{"formula": "Cu2BeSiTe4", "sg": "I-42m", "xc": "HSEsol", "heat of formation [eV atom⁻¹]": -0.25}